rhombohedral RhPd3Pt3 (R-3) / DFT (r2SCAN) / nearest-neighbour Pt–Pt distance 2.73 Å / dNN(Rh–Pt) 2.74 Å / nearest-neighbour Pd–Pd distance 2.75 Å
Fe15Rh (Pm-3m) / DFT (r2SCAN) / nearest-neighbour Fe–Fe distance 2.47 Å / dNN(Fe–Rh) 2.52 Å
cubic ScTiRu2 (Fm-3m) / DFT (r2SCAN) / dNN(Sc–Ru) 2.71 Å / dNN(Ti–Ru) 2.71 Å
tetragonal Rb2MgZnF6 (P4/mmm) / DFT (r2SCAN) / dNN(Mg–F) 2.02 Å / dNN(Zn–F) 2.04 Å / dNN(Rb–F) 2.89 Å
monoclinic YAtBr2 (C2/m) / r2SCAN+rVV10 / dNN(Y–Br) 2.79 Å / dNN(Y–At) 3.11 Å
Sc2HgTl (Fm-3m) / DFT (r2SCAN) / dNN(Sc–Hg) 3.06 Å / dNN(Sc–Tl) 3.06 Å
monoclinic AgGeF5 (C2/c) / DFT (r2SCAN) / dNN(Ge–F) 1.76 Å / dNN(Ag–F) 2.38 Å
triclinic Cs2Cr2UO9(NO3)2 (P-1) / DFT (r2SCAN) / dNN(N–O) 1.21 Å / dNN(Cr–O) 1.59 Å / dNN(U–O) 1.77 Å / dNN(Cs–O) 3.10 Å
rhombohedral Cs4Ce3YS8 (R-3m) / r2SCAN+rVV10 / dNN(Y–S) 2.80 Å / dNN(Ce–S) 2.86 Å / dNN(Cs–S) 3.48 Å
orthorhombic Sr2Mg3 (Cmce) / DFT (r2SCAN) / nearest-neighbour Mg–Mg distance 3.05 Å / dNN(Sr–Mg) 3.66 Å
triclinic Sr5La5CuNi4O20 (P1) / r2SCAN+U / dNN(Ni–O) 1.87 Å / dNN(Cu–O) 1.92 Å / dNN(La–O) 2.38 Å / dNN(Sr–O) 2.45 Å
monoclinic TiV4Fe (C2/m) / DFT (r2SCAN) / nearest-neighbour V–V distance 2.51 Å / dNN(V–Fe) 2.52 Å / dNN(Ti–Fe) 2.62 Å
rhombohedral Hf3Zr3TaN8 (R-3m) / DFT (r2SCAN) / dNN(Ta–N) 2.14 Å / dNN(Hf–N) 2.23 Å / dNN(Zr–N) 2.29 Å
HgSbI3 (R-3) / r2SCAN+rVV10 / dNN(Sb–I) 3.00 Å / dNN(Hg–I) 3.72 Å
orthorhombic MgAu2 (Cmcm) / DFT (r2SCAN) / dNN(Mg–Au) 2.82 Å
SrHfCu4Al2 (P-6m2) / DFT (r2SCAN) / dNN(Cu–Al) 2.49 Å / dNN(Hf–Cu) 2.55 Å / dNN(Sr–Cu) 3.14 Å